Formula	System	Functional	Remark	Electron affinity [eV]
indium(II) selenide (InSe)	2D slab, 180°-twisted bilayer, Se-on-In stacking	PBE+D3	-	4.55
Cd2AsI	2D slab, bilayer, 0° twist, I atop As	PBE+D3(BJ)	doubtful	3.99
tin(IV) sulfide (SnS2)	2D slab, bilayer, one layer rotated by 180°, S directly above S	DFT (LDA)	-	5.60
boron nitride (BN)	2D slab, bilayer, 180° twist, N above a hollow site	PBE+D2	-	1.90
WSTe	2D slab, 180°-twisted bilayer, S-on-W stacking	r2SCAN+rVV10	doubtful	3.06
WSeTe	2D slab, 180°-twisted bilayer, Te-on-Se stacking	hybrid DFT (HSE06)	doubtful	4.41
zirconium(IV) sulfide (ZrS2)	2D slab, 2L, θ = 0°, S aligned over a deeper S atom	DFT (LDA)	-	5.67
GaSe	sheet, two layers, turned 180°, Se over a hollow	DFT (LDA)	-	4.40
In2TeSe	2D slab, bilayer, 0° twist, Se atop Te	DFT (PBE)	doubtful	4.14
platinum(IV) selenide (PtSe2)	2D slab	PBE+D3(BJ)	-	4.32
WSSe	2D slab, bilayer, 0° twist, S atop W	DFT (LDA)	doubtful	3.59
InTe	sheet, two layers, turned 180°, Te over a hollow	HSE06@PBE	-	3.75
Bi2Se2Te	sheet	PBE+D3(BJ)	-	4.71
tungsten(IV) selenide (WSe2)	2D slab, bilayer, 180° twist, Se above a hollow site	hybrid DFT (HSE06)	-	3.45
MoTe2	sheet, two layers, parallel, Te over Te	DFT (PBEsol)	-	2.84
InGaTe2	sheet	PBE+D3	doubtful	4.00